Simulation summary

Within r2SCAN meta-GGA, NbNiCuIn (space group F-43m) is found to have a bulk modulus of 169 GPa.